crystal  symmetry  case  theory  average DOS within approximately ±0.2 eV of the Fermi level [states/eV per atom]
TaNi2Si2  I4/mmm  on the lattice of HfNi2Si2  GGA-PBEsol  0.457